First-principles data

When indium incorporated on the chromium sublattice (In_Cr) in beta-Cr₂N (substituted fraction x = 1/18) is calculated with DFT-PBEsol, the density of states within about 0.4 eV of the Fermi level is 1.022 states/eV per atom.
We ran DFT-PBEsol on W substituting for Sc in SrScPt2In (I-4m2) (1 in 5) and found that its density of states within about 0.4 eV of the Fermi level is 0.675 states/eV per atom.
When indium incorporated on the tin sublattice (In_Sn) (site 1 of 2) in Sn₂ReMoS₈ (P1, no. 1) (substituted fraction x = 1/6) is calculated with optB88-vdW (remark: doubtful: it includes the strain energy of another functional's geometry), the substitution energy is -0.24 eV.
We ran DFT-PBEsol on Zn₄Ba₈N₄SbAs₂P (Cm, no. 8) and found that its mean electron effective mass is 0.55 electron masses.
We ran HSEsol on the (100) surface of Ni3B (Cmcm) (5.4 Å film) and found that its calculated band gap is 0.00 eV. Experimentally, bulk Ni3B (Pnma) has a band gap of 0 eV (a metal, no gap).
We ran DFT-HSE06 on antimony incorporated on the lead sublattice (Sb_Pb) (site 2 of 2) in PbO (P6₃mc, no. 186) (substituted fraction x = 1/16) (remark: doubtful: it includes the strain energy of another functional's geometry) and found that its substitution energy is 0.83 eV.
When the (001) facet of Ru₆V₅Mg (Immm, no. 71) (18.9 Å thick film) is calculated with DFT-HSE06, the calculated band gap is 0.00 eV.
When ordered In₀.₇₅Al₀.₂₅Sb₀.₂₅P₀.₅As₀.₂₅ (Ima2, no. 46) is calculated with DFT-r2SCAN, the volume is 27.1 Å³ per atom.